First-principles data

[r2SCAN+D3(BJ)] 6H-ZnS [P63mc, #186], initial space group P63mc, form 2: relative energy E_rel vs. the P63mc (form 1) polymorph = -0.23 meV atom⁻¹